DFT results

BEEF-vdW gives Zr4N4BrClI2 (Fmm2) (remark: doubtful: it includes the strain energy of another functional's geometry) an energy of mixing from Zr2N2BrI and Zr2N2ClI in the Pmm2 structure of -0.251 meV/atom.